Calculated properties

| formula | case | functional | remark | core-level Ti 2p3/2 binding energy (from the Fermi level, calibrated to one measured line) [eV] |
|---|---|---|---|---|
| bare C54-TiSi2(001) | surface Ti atom (bonded to 5 Si, and to Cl of the adsorbate; 0.1 Å above the adsorbate-free surface's top heavy atom) beside adsorbed atomic Cl, coverage 0.64 per nm² | r2SCAN ΔSCF on r2SCAN+rVV10 geometries | its lab check passed, but had no case like this; the thin slab distorts; the surface is metastable, as it has a lower form; includes a rearrangement of the slab; its calibration, in a metal, may not carry over; a bond of the surface opens | 454.14 |